Computed values

We ran r2SCAN on a neutral vacant niobium site (VNb) in Fe9Nb2Zr (space group R-3m, no. 166) (36-atom simulation cell, with respect to the elemental phases) (remark: doubtful: it includes the strain energy of another functional's geometry) and found that its formation energy E_f is 2.48 eV.

When Bi substituting for Se (site 2 of 3) in La3CuSiSe7 (space group P63) (1 in 14) is calculated with rSCAN, the calculated maximum gap around the Fermi energy is 1.163 eV and the calculated energy gap between occupied and unoccupied states is 0.000 eV.

When the Al5PdY3 (10-10) surface (space group P-62m, no. 189) (18.1 Å thick layer) is calculated with HSE06, the calculated band gap is 0.00 eV.

We ran HSEsol on Cu6ZrHf (space group Pmm2, no. 25) and found that its density of states within about 0.4 eV of the Fermi energy is 0.406 states/eV per atom.

We ran r2SCAN on SrAsO3 (space group C2/m, no. 12) and found that its cell volume per atom is 12.2 Å3/atom.

When the Pd5Sc4Y (1 1 0) surface (space group P4/mmm, no. 123) (4.7 Å thick layer) is calculated with PBEsol, the specific surface energy is 1.23 J/m2.

When a mercury atom occupying an aluminum lattice site (HgAl) in AlCoU (space group P-62m, no. 189) (substituted fraction x = 1/9) is calculated with r2SCAN (remark: doubtful), the density of states within about 0.4 eV of the Fermi energy is 1.019 states/eV per atom, the spin polarisation near the Fermi level is 37.22 %, the net μ_spin per cell is 15.24 Bohr magnetons and the highest spin magnetic moment among all atomic sites is 1.871 Bohr magnetons.

We ran LDA on Zn3Sc4Si (space group R-3m, no. 166) and found that its density of states within about 0.4 eV of the Fermi energy is 0.694 states/eV per atom.

When Al substituting for Cd in cinnabar-type CdTe (space group P3121) (1 in 12) is calculated with MACE-MPA-0+D3(BJ) (machine-learned potential), the substitution energy is 0.23 eV.

We ran PET-OMat-S (machine-learned potential) on Cs2GeCl5I (space group I4mm, no. 107) and found that its cell volume per atom is 35.7 Å3/atom.

When Zr2CoNiSb2 (space group I-42d) is calculated with MACE-MPA-0 (machine-learned potential), the formation enthalpy is -0.75 eV atom⁻¹.

When the Cs2SiH6 (11-20) surface (space group P-3m1, no. 164) (5.7 Å thick layer) is calculated with HSE06, the calculated Eg (direct) is 2.674 eV.